ordered In₀.₈Ga₀.₂As [I4̄, no. 82], at the lattice parameters of In₄GaP₅ by r2SCAN => compression modulus 95 GPa
Ce₂Ru₂Al₂C [C2/m, no. 12], uniaxial strain ε = -1% along [100] by PBEsol => d_max from Al to its first coordination shell 2.732 Å, average Poisson strain 0.303 %
SrCaCo₄N₄ [I422, no. 97] by PET-OMat-S (machine-learned potential) => E_f -0.38 eV per atom
Sr₂Au₂AsSb [P3m1, no. 156], at the lattice parameters of Ca₂Au₂AsSb by TM => electronic DOS in a window of about ±0.2 eV centered on the Fermi energy 0.047 states/eV per atom